First-principles data

Task: estimate the HSE06 result for the (001) surface plane of beta-BFO (10.7 Å film) (remark: not the ground state; doubtful).
Answer: electron affinity χ 3.2 eV

Q: What does LDA give for Co3PtPd (#160)?
A: The magnetic moment per atom is 1.2 μB per atom.

Task: estimate the LDA result for a Sb_W center in a sheet of WSe2 (tungsten diselenide) (1 in 12).
Answer: WF 5.4 eV

Q: What does HSE06 give for Cl substituting for F (site 3 of 4) in BaMgF4 (Cmc21) (6.25% Cl)?
A: The cell length a is 4.108 angstrom, the lattice parameter b is 14.97 angstrom, the lattice parameter c is 6.127 angstrom, the mean separation between the doped site and its nearest neighbour (NN) is 2.363 angstrom and the relative change in mean atomic volume is 6.174 %.

Q: What does BEEF-vdW give for a Co_Fe center in BaFeO3 (#221) (12.5% Co) (remark: doubtful)?
A: The spin polarisation of the electronic states near the Fermi level is -27.79 %.

Task: estimate the r2SCAN result for the (110) surface of HfPt2Au (P4/mmm) (7.3 Å film).
Answer: density of states within about 0.2 eV of the Fermi energy 0.388 states/eV per atom

Task: estimate the PET-OMat-S (machine-learned potential) result for Mg4In5Ga (#2).
Answer: ΔHf -0.1 eV per atom

Task: estimate the TASK result for zinc-blende beryllium polonide.
Answer: electron band mass 0.34 m0

Q: What does LDA give for ScZnIn (P-62m) (remark: doubtful: it includes the strain energy of another functional's geometry)?
A: The ΔHf is -0.4 eV per atom.

Q: What does PBEsol give for the (110) surface plane of Ti5Ru (#123) (6.4 Å film)?
A: The surface formation energy is 2.0 J m⁻².

Task: estimate the r2SCAN result for a P_Si^{×} center in a sheet of SiP (silicon phosphide) (64-atom cell).
Answer: thickness between the outermost atoms 4.318 angstrom, average nearest-neighbor outward relaxation at the defect site -0.017 angstrom and largest atomic shift in the host crystal 0.042 angstrom

Task: estimate the MACE-MPA-0 (machine-learned potential) result for rock-salt SrS (Fm-3m).
Answer: ΔHf -2.2 eV per atom
Experiment gives it a formation enthalpy of -472.4 kJ/mol (298 K).

Task: estimate the WC result for a neutral Ag vacancy in BaLa3Ag4 (P4/mmm) (32-atom cell, from the pure elements) (remark: doubtful: it includes the strain energy of another functional's geometry).
Answer: energy of formation 1.1 eV

Q: What does PBEsol give for a Xe_i^{×} center in RbNaCuAs (#11) (32-atom cell, from the pure elements)?
A: The energy of formation is 2.1 eV.

Task: estimate the BLYP+D3 result for an O_N center (site 2 of 3) in Ga6Al2N3As5 (#1) (1 in 6) (remark: doubtful).
Answer: total magnetic moment per cell 0.007 μB and highest spin magnetic moment among all atomic sites 0.001 μB

Q: What does r2SCAN give for a Ge_Al center (site 2 of 2) in Ga4Al2BP7 (#160) (1 in 6) (remark: doubtful: the moment doesn't fit the electron count, so bands are partly filled on this k-mesh)?
A: The total magnetic moment per cell is 0.500 μB and the highest spin magnetic moment among all atomic sites is 0.073 μB.